Calculated properties

[HISS] monoclinic zirconium dioxide, substitutional Se on the O site (Se_{O}), 3-fold Zr-coordinated O site, mean distance 2.09 Å, total magnetic moment 0 μB for q = +2 and 1 μB for q = +1, metastable configuration for q = +2 (remark: it has rearranged away from the named sites; one charge is never the lowest (negative U); such values missed their lab check): vertical emission energy if radiative (electron capture at charge +2) = 0.77 eV, vertical photoionization energy (electron release from charge +1) = 5.07 eV
[PBEsol on HSE06 geometries] 4H-SiC (P63mc), B on Si's site next to Cl on C's site, 4H polytype, charge -1, spin 1/2, on the hexagonal site of C and the quasi-cubic site of Si, about C1 symmetry, nucleus: Si with 3 C at 1.83 to 1.84 Å and 1 Cl at 2.44 Å, with the most spin (remark: the isotropic part lacks core polarization): isotropic ²⁹Si hyperfine coupling a = -96.5 MHz, axial ²⁹Si hyperfine coupling b (A∥ = a + 2b) = -34.7 MHz